| Compound | Symmetry | Functional | Wavenumber of the most intense infrared band [cm⁻¹] | IR intensity of the most intense mode [km/mol] | Total IR intensity [km/mol] | Highest infrared-active longitudinal optical mode frequency [cm⁻¹] |
|---|---|---|---|---|---|---|
| Cu2MgO4 | I4_1/a | r2SCAN meta-GGA | 674 | 675 | 2650 | 708 |